Calculated properties

compound & symmetry & system & method & remark & energy of substitution [eV] \\
\hline
hexagonal hafnium diboride & - & Ti replacing Hf, 1 in 8 & LDA & - & 0.1 \\
Pd2AgSn & P4/mmm & Au substituting for Pd, 1 in 16 & LDA & doubtful: it includes the strain energy of another functional's geometry & 0.7 \\
zinc orthosilicate-II & - & Pt replacing Zn, 1 in 8 & r2SCAN & - & 5.4 \\
Mg3Ag4Al & R-3m & Zn substituting for Al, 1 in 4 & HSE06 & doubtful: it includes the strain energy of another functional's geometry & 0.1 \\
AlIn2Sb3 & No. 1 & Ge replacing Al, 1 in 6 & HSE06 & - & 0.4 \\
Sc4CSb2 & No. 139 & Sn replacing Sb, 1 in 10 & PBEsol & - & 0.3 \\
Ag3CrSe4 & No. 215 & Hg replacing Ag, 1 in 12 & PBEsol & - & -0.2 \\
Zn2PdBa & No. 160 & Ga replacing Zn (site 2 of 2), 1 in 16 & AM05 & doubtful: it includes the strain energy of another functional's geometry & -0.3 \\
bismuth orthoniobate & No. 2 & Sc replacing Nb (site 1 of 2), 1 in 4 & r2SCAN+D3(BJ)-ATM & - & 1.6 \\
Sn2Ge5 & No. 2 & Si replacing Ge (site 2 of 5), 1 in 20 & OFR2 & doubtful: it includes the strain energy of another functional's geometry & 0.1 \\
Mg5Ag6Al & C2/m & Sn substituting for Mg (site 3 of 3), 1 in 10 & LDA & doubtful: it includes the strain energy of another functional's geometry & 0.7 \\
SnPd6Te2 & No. 157 & Cl replacing Te, 1 in 12 & r2SCAN & doubtful: it includes the strain energy of another functional's geometry & 0.5 \\